First-principles data

Ta2WS6 [Cm] by PBE+D3(BJ) → unit cell dimension a 5.640 Å, length of lattice vector b 9.770 Å, unit cell dimension c 6.219 Å, ρ 7.506 g/cm^3, average nearest-neighbor distance 2.427 Å, β angle of the conventional unit cell 107.6 degrees
C1 Hf1 Ti1 [R3m, rhombohedral], with +0.5% equibiaxial strain applied parallel to (0001) by revTPSS → DOS within ~0.4 eV of EF 0.557 states/eV per atom
YOI [P4/nmm], sheet, 2 layers by PBEsol → CBM depth below vacuum 2.86 eV
rhombohedral BaTiO3, fluorine on the oxygen site, 1 of 21 replaced by SevenNet-l3i5+D3(BJ) (machine-learned potential) → substitution energy E_sub -0.97 eV
Ti2OS2 [P-6m2] by PBE (remark: doubtful: it includes the strain energy of another functional's geometry) → ΔEf -1.90 eV atom⁻¹
Br2 Pb1 [Cmce, orthorhombic], free-standing 2D crystal, thickness 1 layer by rev-vdW-DF2 → ionization energy 7.18 eV
(10-11) Ge1 Sb2 Te4 surface [R-3m, rhombohedral], slab thickness = 11.0 Å by PBE → work function φ 4.26 eV
Pt3 S2 Se4 [C2/m, monoclinic] by PBE+D3(BJ) (remark: doubtful) → DOS within ~0.2 eV of EF 0.169 states/eV per atom
α-SnO [P4/nmm, tetragonal] by r2SCAN+rVV10 → DOS within ~0.2 eV of EF 0.026 states/eV per atom
Al2 Ta1 Ti1 [Pmmm, orthorhombic], molybdenum on the tantalum site, 1 of 8 replaced by PBEsol → substitution energy E_sub 0.14 eV
Ge2 Ni3 Pt1 Si2 [Pm, monoclinic] by PBE → DOS within ~0.4 eV of EF 0.328 states/eV per atom
ordered GaSe0.25S0.75 [Cm, monoclinic], free-standing 2D crystal, 2 layers thick by PBE+D3 (remark: doubtful) → CBM depth below vacuum 3.97 eV
L12 Fe3Pt by PBE → DOS within ~0.2 eV of EF 1.107 states/eV per atom, spin polarisation near the Fermi level -63.44 %, max. atomic spin moment ms 2.729 μB [lab value: ordered moment 2.7 μB (ordered fcc, for Fe)]
(010) ordered Mg0.5Zn0.5O surface [Cm, monoclinic], slab thickness = 6.5 Å by LDA → CBM depth below vacuum 3.94 eV
Cd1 Cu2 S2 Sn1 Te2 [Fmm2, orthorhombic], gallium on the cadmium site, 12.5% Ga-doped by LDA → calculated E_LUMO − E_HOMO 0.000 eV
Al1 Se4 V1 [P2/m, monoclinic], free-standing 2D crystal, 2 layers thick by PBE+D3(BJ) → magnetic moment 0.03 μB/atom
AlPO4 [P21], (001) surface, 9.0 Å film by r2SCAN (remark: doubtful: it includes the strain energy of another functional's geometry) → γ_surf 1.03 J/m²
nickeline (NiAs), (10-10) face, slab thickness = 6.2 Å by r2SCAN → work function φ 5.08 eV
Ge1 Li2 Pb1 S4 [I-42m, tetragonal], gallium on the germanium site, 1 of 4 replaced by LDA (remark: doubtful: it includes the strain energy of another functional's geometry) → substitution energy E_sub 0.36 eV
As1 B1 Ga1 N1 [P-6m2, hexagonal] by PBE+D3(BJ) → unit cell dimension a 3.294 Å, unit cell dimension c 6.770 Å, ρ 4.423 g/cm^3, average nearest-neighbor distance 1.902 Å, average distance from Ga to its 3 nearest neighbors 1.902 Å
WIrO4 [Cmmm], (010) surface, 13.5 Å film by MACE-MPA-0 (machine-learned potential) → γ_surf 0.83 J/m²
MAX-phase Cr2CGe, neutral oxygen interstitial, 32-atom cell, μi = μi(pure element) by PBEsol → formation enthalpy -0.20 eV
Ga2 Ni1 S4 [C2/m, monoclinic], neutral missing sulfur atom (4-fold site), calculated in a cell of 28 atoms by LDA (remark: doubtful) → M_tot per cell 0.232 μB, max. atomic spin moment ms 0.934 μB
(110) ordered Si1.5Ge0.5C surface [C222_1, orthorhombic], slab thickness = 13.6 Å by PBEsol → CBM depth below vacuum 4.25 eV